Simulation summary

HfSTe (P3m1), ultrathin sheet, N = 3 layers | LDA | DOS within ~0.2 eV of E_F 0.264 states/eV per atom
GaAl3B2N6 (Cm), neutral Ga-on-B antisite (site 1 of 2), 36-atom cell | LDA | calculated widest gap in the density of states around E_F 4.001 eV | calculated highest occupied to lowest unoccupied eigenvalue gap 4.001 eV
NbRu2Al (110) surface (P4/mmm), d_slab = 6.6 Å | PW91 | vacuum work function 4.68 eV
YAuO2 (P63/mmc), neutral Y antisite on the Au site, 32-atom simulation cell, -1.5% equibiaxial strain parallel to (0001) | PBE | mean outward displacement of first-shell atoms from the defect site 0.087 angstrom | maximum host-atom displacement 0.170 angstrom
Si3CGe2 (P3m1), (11-20) surface, 5.5 Å film | PBE (remark: doubtful: it includes the strain energy of another functional's geometry) | surface energy 0.65 J/m2
ZrRuP (P31m), neutral Ru antisite on the P site (next to 6 Ru and 3 Zr), calculated in a cell of 27 atoms | r2SCAN | mean outward displacement of first-shell atoms from the defect site 0.039 angstrom | maximum host-atom displacement 0.163 angstrom
W3MoGeSi7 (Pm), neutral Si vacancy (site 2 of 7), calculated in a cell of 24 atoms | r2SCAN | DOS within ~0.4 eV of E_F 0.353 states/eV per atom
Al5P4As (100) surface (Imm2), d_slab = 7.8 Å | vdW-DF-cx (remark: doubtful: it includes the strain energy of another functional's geometry) | surface energy 1.12 J/m2